Calculated properties

Formula; Space group; Functional; Result
V2CsS2O; P4/mmm; MACE-MPA-0 (machine-learned potential); "shear modulus (VRH average) 23.83 GPa; modulus of elasticity (Hill average) 57.91 GPa; VRH Poisson's ratio 0.215; longitudinal wave velocity of the polycrystalline aggregate 3.967 km s⁻¹; polycrystalline shear wave velocity 2.390 km s⁻¹; elastic Debye temperature θD 285.7 K"
W2SSe3; P3m1; GFN1-xTB (tight binding); "shear modulus (VRH average) 40.07 GPa; modulus of elasticity (Hill average) 97.24 GPa; second-order elastic constant C11 189.5 GPa; second-order elastic constant C12 26.58 GPa; second-order elastic constant C13 12.44 GPa"